Simulation summary

Crystal  Space group  Theory  Result
CdKPO4  No. 63  HSE06  calculated band gap 4.37 eV
VU2Na3S6  No. 12  HSE06  calculated band gap 1.06 eV
C22H28I2N4O2PtS2  No. 2  r2SCAN+rVV10  shortest N–H distance 1.02 Å; shortest H–C distance 1.08 Å; shortest C–O distance 1.23 Å; shortest N–C distance 1.32 Å; C–C nearest-neighbor distance 1.38 Å; shortest C–S distance 1.70 Å
TlPd4Sb2As  No. 44  r2SCAN  reflectance at a wavelength of 450 nm 52 %; reflectance at a wavelength of 550 nm 62 %; reflectance at a wavelength of 633 nm 66 %; reflectance at a wavelength of 650 nm 66 %
GaRh2La2  No. 71  r2SCAN  ε_2 at 0.5 eV excluding the intraband (Drude) term 54; ε_2 at 0.75 eV excluding the intraband (Drude) term 45; ε_2 at 1 eV excluding the intraband (Drude) term 34; ε_2 at 1.25 eV excluding the intraband (Drude) term 21; ε_2 at 1.5 eV excluding the intraband (Drude) term 20; ε_2 at 2 eV excluding the intraband (Drude) term 15
C9H10AgNO2  P21  r2SCAN+rVV10  nitrogen 2p occupation number per atom 4.1; band center ε_2p − E_VBM of occupied N states -5.78 eV; hydrogen 1s occupation number per atom 0.7; band center ε_1s − E_VBM of occupied H states -5.88 eV
GaPtCa  No. 62  r2SCAN  plasma frequency 4.28 eV; square root of the mean-square Fermi velocity 5.08 ×10⁵ m/s; electrical resistivity times electron MFP 14.8 ×10⁻¹⁶ Ω m²; minimum plasma energy ħω_p 3.29 eV; maximum plasma frequency 5.13 eV; ρ_0λ along the best axis 10.9 ×10⁻¹⁶ Ω m²
NbTa4GeB2  No. 140  r2SCAN  volume per atom 14.2 Å³/atom
VLuF7  No. 11  r2SCAN+U  principal component of the electric field gradient at the lutetium site 13.9 ×10²¹ V/m²; Lu-site field-gradient asymmetry parameter 0.57; magnitude of e²qQ/h at the Lu site 1172 MHz; position of the highest-frequency peak in the lutetium NQR spectrum 243 MHz; principal component of the electric field gradient at the vanadium site 6.23 ×10²¹ V/m²; V-site field-gradient asymmetry parameter 0.01
MgSc2  No. 63  r2SCAN  average Bader volume of Sc 22.4 Å^3; average Bader volume of Mg 27.0 Å^3
AlNi2La2  No. 15  r2SCAN  plasma frequency 2.61 eV; square root of the mean-square Fermi velocity 2.75 ×10⁵ m/s; electrical resistivity times electron MFP 21.3 ×10⁻¹⁶ Ω m²; minimum plasma energy ħω_p 2.50 eV; maximum plasma frequency 2.76 eV; ρ_0λ along the best axis 19.0 ×10⁻¹⁶ Ω m²
LaSe3  Cmcm  r2SCAN+rVV10  ε_1 at 633 nm -5.3; absorptive part ε_2 of the complex permittivity for 633 nm light 1.8
SBr3Cl  No. 31  r2SCAN+rVV10  magnitude of e²qQ/h at the Cl site 78.2 MHz; position of the highest-frequency peak in the chlorine NQR spectrum 39.1 MHz
SrYAgSe3  Cmcm  r2SCAN+rVV10  volume per atom 25.3 Å³/atom
Zn4Ca3P2  No. 189  r2SCAN  D(E_F) 0.15 per eV per atom
ordered Hf0.75Zr0.25  No. 44  r2SCAN  D(E_F) 0.65 per eV per atom